non-crystalline In-Ga oxide of metal composition In:Ga = 3:1, O atom (of a hydroxyl; neighbours In at 2.18 Å (which has 6 O), In at 2.20 Å (5 O), In at 2.33 Å (6 O); H at 0.971 Å; 0.97 Å from the defect) at interstitial H (charge +1; as a hydroxyl; nearest metals In at 2.7 Å, In at 2.7 Å, In at 2.8 Å, Ga at 3.1 Å and In at 3.5 Å), spectrum broadened by 1 eV, photon energies calibrated using the experimental ZnO peak
functional: LAK with a full core hole on r2SCAN geometries
remark: such values missed their lab check; a learned potential made the glass
onset energy of the oxygen K-edge NEXAFS spectrum at the 0.25 Mb level: 533.62 eV
intensity-weighted mean energy of the O K-edge absorption (528–548 eV): 539.21 eV
O K-edge NEXAFS peak position (1st of 3): 535.6 eV
O K-edge absorption peak energy (2nd of 3 peaks): 539.2 eV
O K-edge XANES peak position (peak 3 of 3): 542.6 eV

amorphous mixed oxide of indium, gallium and zinc in the atomic proportions 3:2:1, O atom (neighbours Ga at 1.83 Å (which has 4 O), Zn at 2.12 Å (5 O), In at 2.19 Å (5 O), Zn at 2.21 Å (5 O)), pristine structure from quench run 8, 1 eV line broadening, absolute energy scale set by the measured peak of ZnO
functional: LAK with a full core hole on r2SCAN geometries
remark: such values missed their lab check; a learned potential made the glass
onset energy of the oxygen K-edge NEXAFS spectrum at the 0.25 Mb level: 532.12 eV
intensity-weighted mean energy of the O K-edge absorption (528–548 eV): 538.46 eV
O K-edge NEXAFS peak position (1st of 2): 534.0 eV
O K-edge absorption peak energy (2nd of 2 peaks): 542.8 eV

non-crystalline Ga-Zn oxide of metal composition Ga:Zn = 1:5, O atom (neighbours Ga at 1.83 Å (which has 4 O), Zn at 1.94 Å (4 O), Zn at 1.98 Å (5 O)), pristine structure from quench run 5, 1 eV line broadening, absolute energy scale set by the measured peak of ZnO
functional: LAK with a full core hole on r2SCAN geometries
remark: such values missed their lab check; a learned potential made the glass
onset energy of the oxygen K-edge NEXAFS spectrum at the 0.25 Mb level: 532.13 eV
intensity-weighted mean energy of the O K-edge absorption (528–548 eV): 538.52 eV
O K-edge NEXAFS peak position (1st of 3): 535.7 eV
O K-edge absorption peak energy (2nd of 3 peaks): 544.1 eV
O K-edge XANES peak position (peak 3 of 3): 546.7 eV

non-crystalline In-Ga oxide of metal composition In:Ga = 1:5, O atom (neighbours Ga at 1.81 Å (which has 4 O), Ga at 1.91 Å (4 O), Ga at 2.01 Å (6 O); 3.63 Å from the defect) at an O vacancy (charge 0; the missing O was bonded to 3 Ga; nearest metals Ga at 1.4 Å, Ga at 1.8 Å, Ga at 2.2 Å, Ga at 3.4 Å and Ga at 3.4 Å), spectrum broadened by 1 eV, photon energies calibrated using the experimental ZnO peak
functional: LAK with a full core hole on r2SCAN geometries
remark: such values missed their lab check; a learned potential made the glass
onset energy of the oxygen K-edge NEXAFS spectrum at the 0.25 Mb level: 532.39 eV
intensity-weighted mean energy of the O K-edge absorption (528–548 eV): 539.14 eV
O K-edge NEXAFS peak position (1st of 4): 533.9 eV
O K-edge absorption peak energy (2nd of 4 peaks): 535.7 eV
O K-edge XANES peak position (peak 3 of 4): 540.2 eV
location of the 4th of 4 maxima in the O K-edge absorption cross-section: 542.8 eV

amorphous mixed oxide of indium, gallium and zinc in the atomic proportions 1:4:1, O atom (neighbours Ga at 1.90 Å (which has 4 O), Zn at 1.99 Å (5 O), Ga at 2.00 Å (3 O); 2.53 Å from the defect) at an O vacancy (charge 0; the missing O was bonded to 3 Ga; nearest metals Ga at 2.2 Å, Ga at 2.3 Å, Ga at 2.3 Å, Zn at 2.8 Å and Ga at 3.1 Å), spectrum broadened by 1 eV, photon energies calibrated using the experimental ZnO peak
functional: r2SCAN with a full core hole
remark: such values missed their lab check; a learned potential made the glass; includes a lasting rearrangement of the glass
onset energy of the oxygen K-edge NEXAFS spectrum at the 0.25 Mb level: 531.67 eV
intensity-weighted mean energy of the O K-edge absorption (528–548 eV): 538.42 eV
O K-edge NEXAFS peak position (1st of 3): 533.3 eV
O K-edge absorption peak energy (2nd of 3 peaks): 535.4 eV
O K-edge XANES peak position (peak 3 of 3): 539.0 eV

amorphous mixed oxide of indium, gallium and zinc in the atomic proportions 2:1:1, O atom (neighbours In at 2.08 Å (which has 5 O), In at 2.10 Å (4 O), In at 2.27 Å (4 O), In at 2.30 Å (5 O); 2.69 Å from the defect) at an O vacancy (charge 0; the missing O was bonded to 3 In and 1 Zn; nearest metals Zn at 1.5 Å, In at 2.1 Å, In at 2.1 Å, In at 2.6 Å and In at 3.5 Å), spectrum broadened by 1 eV, photon energies calibrated using the experimental ZnO peak
functional: r2SCAN with half a core hole
remark: such values missed their lab check; a learned potential made the glass; it may ionize in a larger cell
onset energy of the oxygen K-edge NEXAFS spectrum at the 0.25 Mb level: 531.15 eV
intensity-weighted mean energy of the O K-edge absorption (528–548 eV): 538.31 eV
O K-edge NEXAFS peak position (1st of 3): 532.5 eV
O K-edge absorption peak energy (2nd of 3 peaks): 537.6 eV
O K-edge XANES peak position (peak 3 of 3): 545.4 eV

amorphous In-Zn oxide (In:Zn = 1:5), O atom (of a hydroxyl; neighbours Zn at 2.01 Å (which has 4 O), Zn at 2.14 Å (4 O), In at 2.49 Å (6 O); H at 0.976 Å; 0.98 Å from the defect) at interstitial H (charge +1; as a hydroxyl; nearest metals Zn at 2.4 Å, Zn at 2.4 Å, Zn at 2.6 Å, Zn at 2.6 Å and In at 2.7 Å), 1 eV broadening, energy scale calibrated to ZnO's measured peak
functional: r2SCAN with half a core hole
remark: such values missed their lab check; a learned potential made the glass
onset energy of the oxygen K-edge NEXAFS spectrum at the 0.25 Mb level: 533.63 eV
intensity-weighted mean energy of the O K-edge absorption (528–548 eV): 539.37 eV
O K-edge NEXAFS peak position (1st of 2): 538.0 eV
O K-edge absorption peak energy (2nd of 2 peaks): 544.2 eV

low-density non-crystalline InGaZnO4 (mass density 4.75 g/cm³), O atom (neighbours Ga at 1.87 Å (which has 4 O), Ga at 1.89 Å (4 O), In at 2.13 Å (5 O)), no defects, quench no. 6, restructured to lower energy, spectral broadening 1 eV, energy calibration based on the experimental peak position of ZnO
functional: r2SCAN with half a core hole
remark: such values missed their lab check; a learned potential made the glass
onset energy of the oxygen K-edge NEXAFS spectrum at the 0.25 Mb level: 532.34 eV
intensity-weighted mean energy of the O K-edge absorption (528–548 eV): 538.94 eV
O K-edge NEXAFS peak position (1st of 2): 535.6 eV
O K-edge absorption peak energy (2nd of 2 peaks): 538.8 eV

non-crystalline In-Zn oxide of metal composition In:Zn = 1:2, O atom (of a hydroxyl; neighbours Zn at 1.99 Å (which has 4 O), Zn at 2.03 Å (4 O), Zn at 2.12 Å (6 O); H at 0.986 Å; 0.99 Å from the defect) at interstitial H (charge +1; as a hydroxyl; nearest metals Zn at 2.3 Å, Zn at 2.4 Å, In at 2.5 Å, Zn at 2.5 Å and Zn at 2.6 Å), spectrum broadened by 1 eV, photon energies calibrated using the experimental ZnO peak
functional: r2SCAN with a full core hole
remark: such values missed their lab check; a learned potential made the glass
onset energy of the oxygen K-edge NEXAFS spectrum at the 0.25 Mb level: 533.60 eV
intensity-weighted mean energy of the O K-edge absorption (528–548 eV): 539.59 eV
oxygen K-shell absorption peak energy E_p (only peak): 539.0 eV

non-crystalline Ga-Zn oxide of metal composition Ga:Zn = 2:1, O atom (neighbours Ga at 1.85 Å (which has 4 O), Ga at 1.92 Å (4 O), Zn at 1.95 Å (3 O); 1.98 Å from the defect) at an O vacancy (charge +2; the missing O was bonded to 2 Ga and 1 Zn; nearest metals Ga at 2.3 Å, Zn at 2.3 Å, Ga at 2.4 Å, Ga at 3.1 Å and Ga at 3.4 Å), spectrum broadened by 1 eV, photon energies calibrated using the experimental ZnO peak
functional: LAK with a full core hole on r2SCAN geometries
remark: such values missed their lab check; a learned potential made the glass
onset energy of the oxygen K-edge NEXAFS spectrum at the 0.25 Mb level: 532.36 eV
intensity-weighted mean energy of the O K-edge absorption (528–548 eV): 538.44 eV
O K-edge NEXAFS peak position (1st of 4): 534.1 eV
O K-edge absorption peak energy (2nd of 4 peaks): 536.7 eV
O K-edge XANES peak position (peak 3 of 4): 539.3 eV
location of the 4th of 4 maxima in the O K-edge absorption cross-section: 544.6 eV

amorphous mixed oxide of indium, gallium and zinc in the atomic proportions 1:1:4, O atom (neighbours Zn at 1.96 Å (which has 4 O), Zn at 2.00 Å (4 O), In at 2.13 Å (5 O), In at 2.19 Å (5 O)), pristine structure from quench run 5, 1 eV line broadening, absolute energy scale set by the measured peak of ZnO
functional: r2SCAN with a full core hole
remark: such values missed their lab check; a learned potential made the glass
onset energy of the oxygen K-edge NEXAFS spectrum at the 0.25 Mb level: 531.79 eV
intensity-weighted mean energy of the O K-edge absorption (528–548 eV): 538.49 eV
O K-edge NEXAFS peak position (1st of 3): 533.9 eV
O K-edge absorption peak energy (2nd of 3 peaks): 538.4 eV
O K-edge XANES peak position (peak 3 of 3): 546.0 eV

amorphous mixed oxide of indium, gallium and zinc in the atomic proportions 1:2:1, O atom (neighbours Zn at 1.99 Å (which has 4 O), In at 2.16 Å (6 O), Ga at 2.18 Å (5 O), In at 2.23 Å (6 O)), pristine structure from quench run 5, 1 eV line broadening, absolute energy scale set by the measured peak of ZnO
functional: r2SCAN with a full core hole
remark: such values missed their lab check; a learned potential made the glass
onset energy of the oxygen K-edge NEXAFS spectrum at the 0.25 Mb level: 531.70 eV
intensity-weighted mean energy of the O K-edge absorption (528–548 eV): 538.12 eV
O K-edge NEXAFS peak position (1st of 2): 533.9 eV
O K-edge absorption peak energy (2nd of 2 peaks): 538.3 eV

non-crystalline In-Ga oxide of metal composition In:Ga = 1:1, O atom (neighbours Ga at 1.87 Å (which has 4 O), Ga at 1.92 Å (5 O), Ga at 2.01 Å (5 O)), pristine structure from quench run 7, 1 eV line broadening, absolute energy scale set by the measured peak of ZnO
functional: r2SCAN with a full core hole
remark: such values missed their lab check; a learned potential made the glass
onset energy of the oxygen K-edge NEXAFS spectrum at the 0.25 Mb level: 532.90 eV
intensity-weighted mean energy of the O K-edge absorption (528–548 eV): 538.65 eV
O K-edge NEXAFS peak position (1st of 3): 534.8 eV
O K-edge absorption peak energy (2nd of 3 peaks): 538.4 eV
O K-edge XANES peak position (peak 3 of 3): 542.0 eV

amorphous mixed oxide of indium, gallium and zinc in the atomic proportions 3:1:1, O atom (neighbours Zn at 1.94 Å (which has 4 O), Zn at 1.96 Å (4 O), In at 2.09 Å (6 O), In at 2.29 Å (5 O)), pristine structure from quench run 6, 1 eV line broadening, absolute energy scale set by the measured peak of ZnO
functional: r2SCAN with half a core hole
remark: such values missed their lab check; a learned potential made the glass
onset energy of the oxygen K-edge NEXAFS spectrum at the 0.25 Mb level: 531.68 eV
intensity-weighted mean energy of the O K-edge absorption (528–548 eV): 538.81 eV
O K-edge NEXAFS peak position (1st of 3): 534.6 eV
O K-edge absorption peak energy (2nd of 3 peaks): 537.6 eV
O K-edge XANES peak position (peak 3 of 3): 544.7 eV

amorphous In-Zn oxide (In:Zn = 1:3), O atom (neighbours Zn at 2.01 Å (which has 4 O), Zn at 2.05 Å (4 O), Zn at 2.06 Å (4 O), In at 2.18 Å (5 O)), defect-free, quenched sample 5, 1 eV broadening, energy scale calibrated to ZnO's measured peak
functional: r2SCAN with half a core hole
remark: such values missed their lab check; a learned potential made the glass
onset energy of the oxygen K-edge NEXAFS spectrum at the 0.25 Mb level: 531.44 eV
intensity-weighted mean energy of the O K-edge absorption (528–548 eV): 538.59 eV
O K-edge NEXAFS peak position (1st of 3): 533.9 eV
O K-edge absorption peak energy (2nd of 3 peaks): 539.5 eV
O K-edge XANES peak position (peak 3 of 3): 543.7 eV

non-crystalline In-Zn oxide of metal composition In:Zn = 5:1, O atom (neighbours In at 2.12 Å (which has 5 O), In at 2.18 Å (5 O), In at 2.18 Å (6 O), In at 2.24 Å (6 O)), pristine structure from quench run 5, 1 eV line broadening, absolute energy scale set by the measured peak of ZnO
functional: r2SCAN with half a core hole
remark: such values missed their lab check; a learned potential made the glass
onset energy of the oxygen K-edge NEXAFS spectrum at the 0.25 Mb level: 531.35 eV
intensity-weighted mean energy of the O K-edge absorption (528–548 eV): 538.55 eV
O K-edge NEXAFS peak position (1st of 3): 533.4 eV
O K-edge absorption peak energy (2nd of 3 peaks): 537.8 eV
O K-edge XANES peak position (peak 3 of 3): 540.4 eV

amorphous In-Zn oxide (In:Zn = 2:1), O atom (neighbours In at 2.07 Å (which has 5 O), In at 2.08 Å (6 O), In at 2.14 Å (6 O), Zn at 2.20 Å (5 O)), defect-free, quenched sample 8, 1 eV broadening, energy scale calibrated to ZnO's measured peak
functional: LAK with a full core hole on r2SCAN geometries
remark: such values missed their lab check; a learned potential made the glass
onset energy of the oxygen K-edge NEXAFS spectrum at the 0.25 Mb level: 531.62 eV
intensity-weighted mean energy of the O K-edge absorption (528–548 eV): 538.44 eV
O K-edge NEXAFS peak position (1st of 3): 533.0 eV
O K-edge absorption peak energy (2nd of 3 peaks): 537.2 eV
O K-edge XANES peak position (peak 3 of 3): 539.4 eV

non-crystalline Ga-Zn oxide of metal composition Ga:Zn = 1:2, O atom (neighbours Ga at 1.89 Å (which has 4 O), Ga at 1.92 Å (4 O), Zn at 2.04 Å (4 O), Zn at 2.06 Å (4 O)), pristine structure from quench run 3, 1 eV line broadening, absolute energy scale set by the measured peak of ZnO
functional: r2SCAN with half a core hole
remark: such values missed their lab check; a learned potential made the glass
onset energy of the oxygen K-edge NEXAFS spectrum at the 0.25 Mb level: 533.14 eV
intensity-weighted mean energy of the O K-edge absorption (528–548 eV): 539.13 eV
oxygen K-shell absorption peak energy E_p (only peak): 537.9 eV

non-crystalline In-Ga oxide of metal composition In:Ga = 2:1, O atom (neighbours Ga at 1.95 Å (which has 6 O), Ga at 1.96 Å (5 O), In at 2.14 Å (6 O), Ga at 2.27 Å (5 O)), pristine structure from quench run 2, 1 eV line broadening, absolute energy scale set by the measured peak of ZnO
functional: LAK with a full core hole on r2SCAN geometries
remark: such values missed their lab check; a learned potential made the glass
onset energy of the oxygen K-edge NEXAFS spectrum at the 0.25 Mb level: 531.90 eV
intensity-weighted mean energy of the O K-edge absorption (528–548 eV): 538.93 eV
O K-edge NEXAFS peak position (1st of 2): 534.8 eV
O K-edge absorption peak energy (2nd of 2 peaks): 540.7 eV

amorphous mixed oxide of indium, gallium and zinc in the atomic proportions 1:1:2, O atom (neighbours Zn at 1.95 Å (which has 4 O), Zn at 2.00 Å (4 O), Zn at 2.04 Å (4 O), Zn at 2.07 Å (4 O)), pristine structure from quench run 6, 1 eV line broadening, absolute energy scale set by the measured peak of ZnO
functional: r2SCAN with a full core hole
remark: such values missed their lab check; a learned potential made the glass
onset energy of the oxygen K-edge NEXAFS spectrum at the 0.25 Mb level: 531.91 eV
intensity-weighted mean energy of the O K-edge absorption (528–548 eV): 538.20 eV
O K-edge NEXAFS peak position (1st of 2): 533.8 eV
O K-edge absorption peak energy (2nd of 2 peaks): 540.6 eV

amorphous mixed oxide of indium, gallium and zinc in the atomic proportions 2:1:3, O atom (neighbours In at 2.04 Å (which has 4 O), In at 2.13 Å (5 O), In at 2.18 Å (6 O)), pristine structure from quench run 3, 1 eV line broadening, absolute energy scale set by the measured peak of ZnO
functional: LAK with a full core hole on r2SCAN geometries
remark: such values missed their lab check; a learned potential made the glass
onset energy of the oxygen K-edge NEXAFS spectrum at the 0.25 Mb level: 530.81 eV
intensity-weighted mean energy of the O K-edge absorption (528–548 eV): 537.93 eV
O K-edge NEXAFS peak position (1st of 3): 532.1 eV
O K-edge absorption peak energy (2nd of 3 peaks): 534.5 eV
O K-edge XANES peak position (peak 3 of 3): 537.7 eV

amorphous In-Ga-Zn oxide (In:Ga:Zn = 1:3:2), O atom (neighbours Ga at 1.83 Å (which has 4 O), Zn at 1.97 Å (4 O), In at 2.20 Å (6 O)), defect-free, quenched sample 8, 1 eV broadening, energy scale calibrated to ZnO's measured peak
functional: LAK with a full core hole on r2SCAN geometries
remark: such values missed their lab check; a learned potential made the glass
onset energy of the oxygen K-edge NEXAFS spectrum at the 0.25 Mb level: 531.40 eV
intensity-weighted mean energy of the O K-edge absorption (528–548 eV): 538.49 eV
O K-edge NEXAFS peak position (1st of 3): 533.0 eV
O K-edge absorption peak energy (2nd of 3 peaks): 536.0 eV
O K-edge XANES peak position (peak 3 of 3): 542.9 eV

amorphous mixed oxide of indium, gallium and zinc in the atomic proportions 5:1:6, O atom (neighbours In at 2.16 Å (which has 5 O), In at 2.19 Å (6 O), In at 2.25 Å (6 O), In at 2.26 Å (6 O)), pristine structure from quench run 6, 1 eV line broadening, absolute energy scale set by the measured peak of ZnO
functional: r2SCAN with a full core hole
remark: such values missed their lab check; a learned potential made the glass
onset energy of the oxygen K-edge NEXAFS spectrum at the 0.25 Mb level: 531.90 eV
intensity-weighted mean energy of the O K-edge absorption (528–548 eV): 537.77 eV
O K-edge NEXAFS peak position (1st of 2): 534.1 eV
O K-edge absorption peak energy (2nd of 2 peaks): 536.9 eV

amorphous In-Zn oxide (In:Zn = 1:1), O atom (neighbours Zn at 2.03 Å (which has 4 O), In at 2.10 Å (5 O), Zn at 2.10 Å (4 O), In at 2.20 Å (5 O)), defect-free, quenched sample 7, 1 eV broadening, energy scale calibrated to ZnO's measured peak
functional: LAK with a full core hole on r2SCAN geometries
remark: such values missed their lab check; a learned potential made the glass
onset energy of the oxygen K-edge NEXAFS spectrum at the 0.25 Mb level: 531.44 eV
intensity-weighted mean energy of the O K-edge absorption (528–548 eV): 538.50 eV
O K-edge NEXAFS peak position (1st of 3): 533.6 eV
O K-edge absorption peak energy (2nd of 3 peaks): 535.5 eV
O K-edge XANES peak position (peak 3 of 3): 545.3 eV

amorphous mixed oxide of indium, gallium and zinc in the atomic proportions 2:3:1, O atom (neighbours Zn at 1.89 Å (which has 4 O), Ga at 2.06 Å (5 O), In at 2.12 Å (6 O), In at 2.14 Å (6 O)), no defects, quench no. 1, restructured to lower energy, spectral broadening 1 eV, energy calibration based on the experimental peak position of ZnO
functional: LAK with a full core hole on r2SCAN geometries
remark: such values missed their lab check; a learned potential made the glass
onset energy of the oxygen K-edge NEXAFS spectrum at the 0.25 Mb level: 532.26 eV
intensity-weighted mean energy of the O K-edge absorption (528–548 eV): 538.94 eV
O K-edge NEXAFS peak position (1st of 4): 534.5 eV
O K-edge absorption peak energy (2nd of 4 peaks): 536.3 eV
O K-edge XANES peak position (peak 3 of 4): 539.5 eV
location of the 4th of 4 maxima in the O K-edge absorption cross-section: 542.3 eV

non-crystalline Ga-Zn oxide of metal composition Ga:Zn = 5:1, O atom (neighbours Ga at 1.86 Å (which has 5 O), Ga at 1.87 Å (5 O), Ga at 2.06 Å (5 O), Zn at 2.43 Å (5 O)), pristine structure from quench run 5, 1 eV line broadening, absolute energy scale set by the measured peak of ZnO
functional: r2SCAN with half a core hole
remark: such values missed their lab check; a learned potential made the glass
onset energy of the oxygen K-edge NEXAFS spectrum at the 0.25 Mb level: 532.48 eV
intensity-weighted mean energy of the O K-edge absorption (528–548 eV): 539.36 eV
O K-edge NEXAFS peak position (1st of 3): 534.1 eV
O K-edge absorption peak energy (2nd of 3 peaks): 536.7 eV
O K-edge XANES peak position (peak 3 of 3): 541.5 eV

non-crystalline Ga-Zn oxide of metal composition Ga:Zn = 1:1, O atom (neighbours Ga at 1.88 Å (which has 4 O), Zn at 1.93 Å (4 O), Ga at 1.96 Å (5 O)), pristine structure from quench run 1, 1 eV line broadening, absolute energy scale set by the measured peak of ZnO
functional: r2SCAN with half a core hole
remark: such values missed their lab check; a learned potential made the glass
onset energy of the oxygen K-edge NEXAFS spectrum at the 0.25 Mb level: 532.41 eV
intensity-weighted mean energy of the O K-edge absorption (528–548 eV): 539.09 eV
O K-edge NEXAFS peak position (1st of 5): 534.3 eV
O K-edge absorption peak energy (2nd of 5 peaks): 536.6 eV
O K-edge XANES peak position (peak 3 of 5): 540.4 eV
location of the 4th of 5 maxima in the O K-edge absorption cross-section: 544.3 eV

amorphous mixed oxide of indium, gallium and zinc in the atomic proportions 3:1:2, O atom (neighbours Ga at 1.89 Å (which has 4 O), Zn at 2.06 Å (6 O), Ga at 2.12 Å (5 O), In at 2.14 Å (5 O)), pristine structure from quench run 6, 1 eV line broadening, absolute energy scale set by the measured peak of ZnO
functional: LAK with a full core hole on r2SCAN geometries
remark: such values missed their lab check; a learned potential made the glass
onset energy of the oxygen K-edge NEXAFS spectrum at the 0.25 Mb level: 532.25 eV
intensity-weighted mean energy of the O K-edge absorption (528–548 eV): 538.77 eV
O K-edge NEXAFS peak position (1st of 3): 535.3 eV
O K-edge absorption peak energy (2nd of 3 peaks): 537.8 eV
O K-edge XANES peak position (peak 3 of 3): 546.1 eV

amorphous mixed oxide of indium, gallium and zinc in the atomic proportions 5:1:3, O atom (neighbours Zn at 2.02 Å (which has 4 O), In at 2.04 Å (4 O), Zn at 2.13 Å (4 O), In at 2.23 Å (6 O); 2.51 Å from the defect) at an O vacancy (charge +2; the missing O was bonded to 2 In and 2 Zn; nearest metals In at 2.1 Å, Zn at 2.2 Å, In at 2.6 Å, Zn at 2.8 Å and In at 3.4 Å), spectrum broadened by 1 eV, photon energies calibrated using the experimental ZnO peak
functional: r2SCAN with half a core hole
remark: such values missed their lab check; a learned potential made the glass
onset energy of the oxygen K-edge NEXAFS spectrum at the 0.25 Mb level: 531.12 eV
intensity-weighted mean energy of the O K-edge absorption (528–548 eV): 538.18 eV
O K-edge NEXAFS peak position (1st of 3): 535.6 eV
O K-edge absorption peak energy (2nd of 3 peaks): 538.4 eV
O K-edge XANES peak position (peak 3 of 3): 540.2 eV

amorphous mixed oxide of indium, gallium and zinc in the atomic proportions 4:1:1, O atom (neighbours Ga at 1.89 Å (which has 5 O), In at 2.27 Å (5 O), In at 2.28 Å (6 O), In at 2.34 Å (7 O)), pristine structure from quench run 6, 1 eV line broadening, absolute energy scale set by the measured peak of ZnO
functional: r2SCAN with half a core hole
remark: such values missed their lab check; a learned potential made the glass
onset energy of the oxygen K-edge NEXAFS spectrum at the 0.25 Mb level: 531.79 eV
intensity-weighted mean energy of the O K-edge absorption (528–548 eV): 538.49 eV
O K-edge NEXAFS peak position (1st of 2): 533.6 eV
O K-edge absorption peak energy (2nd of 2 peaks): 537.5 eV

In2O3 (amorphous), O atom (neighbours In at 2.06 Å (which has 5 O), In at 2.12 Å (6 O), In at 2.15 Å (6 O); 3.86 Å from the defect) at an O vacancy (charge +2; the missing O was bonded to 4 In; nearest metals In at 2.1 Å, In at 2.1 Å, In at 2.6 Å, In at 3.0 Å and In at 3.5 Å), spectrum broadened by 1 eV, photon energies calibrated using the experimental ZnO peak
functional: r2SCAN with half a core hole
remark: such values missed their lab check; a learned potential made the glass
onset energy of the oxygen K-edge NEXAFS spectrum at the 0.25 Mb level: 531.05 eV
intensity-weighted mean energy of the O K-edge absorption (528–548 eV): 538.41 eV
O K-edge NEXAFS peak position (1st of 4): 533.1 eV
O K-edge absorption peak energy (2nd of 4 peaks): 535.6 eV
O K-edge XANES peak position (peak 3 of 4): 538.6 eV
location of the 4th of 4 maxima in the O K-edge absorption cross-section: 545.5 eV